First-principles data

compound & case & functional & remark & reaction energy (each species adsorbed separately) [eV] \\
\hline
H2O* dissociation to OH* + H* on CH2CHCH2/Rh(211) with 2.8 CH2CHCH2 species/nm² & slab cell with a surface area of 1.07 nm² & RPBE//rev-vdW-DF2 & not checked against measurements & -0.01 \\